DFT results

We ran DFT-PBEsol on the (110) surface of tetrataenite (FeNi) (thickness t = 7.0 Å) and found that its mean distance to the closest neighbouring atom is 2.435 Å, its separation of the film's two opposite outermost atomic planes is 5.240 Å and its shortest interatomic distance is 2.425 Å.

When CsCl-type CdSr (110) (thickness t = 11.2 Å) is calculated with DFT-PBEsol, the surface energy is 0.59 J m-2.